Calculated properties

We ran r²SCAN on YMgCo2Ni2 in Imm2 and found that its net spin moment is 0.57 μ_B/atom.
When RhNiSc6 in I4/mmm, tetragonal is calculated with r²SCAN, the Sc-3d N(E_F) per eV per Sc atom is 0.69, the Ni-3d N(E_F) per eV per Ni atom is 0.45 and the Rh-4d N(E_F) per eV per Rh atom is 0.27.
We ran r²SCAN+rVV10 on ZrAgCl5 in C2/c, monoclinic and found that its shortest Zr–Cl bond length is 2.40 Å and its shortest Ag–Cl bond length is 2.48 Å.
We ran r²SCAN on PdLa2Si3 in Imm2, orthorhombic and found that its 400–700 nm absorption cross section per volume of a sphere in water in the small-particle limit is 15 μm²/μm³ and its 700–1350 nm absorption cross section per volume of a sphere in water in the small-particle limit is 5.7 μm²/μm³.
When Y6SbP4 in Cmcm, orthorhombic is calculated with r²SCAN (remark: metallic, and in good metals electrons carry most of the heat), the K/μ is 1.65, the v_l is 5.48 km s⁻¹, the transverse speed of sound is 3.17 km s⁻¹, the mean acoustic wave velocity is 3.52 km s⁻¹, the Debye temperature is 359 K and the κ_L,min is 0.77 W/m-K.
When Sr2Pt6BAs in I4mm is calculated with r²SCAN, the density of states at the Fermi level is 0.17 per eV per atom.
When Al8InSr5 in R-3m, rhombohedral is calculated with r²SCAN, the density of states at the Fermi level is 0.49 per eV per atom.
When Al2Zn9Ba3 in Immm, orthorhombic is calculated with r²SCAN, the Ba-5d N(E_F) per eV per Ba atom is 0.81, the Zn-3d N(E_F) per eV per Zn atom is 0.007 and the Al-3p N(E_F) per eV per Al atom is 0.31.